First-principles data

DFT-r2SCAN run on C segregated at the Σ7 (321)[-111] symmetric tilt grain boundary in fcc Ir, most stable interstitial site, one solute atom per 0.83 nm² (remark: this method missed its lab check) finished: segregation energy from an interstitial site in bulk Ir (negative if bound) = -1.45 eV